Formula & Symmetry & Method & Formation enthalpy [eV/atom] \\
\hline
cubic Y$_3$S$_4$ & I$\bar{4}$3d & r2SCAN+rVV10 & -2.33 \\